Computed values

Crystal	Symmetry	Method	Lowest zone-center optical phonon frequency (negative if imaginary) [1/cm]
WCoSi	F-43m	SevenNet-l3i5 (machine-learned potential)	223.2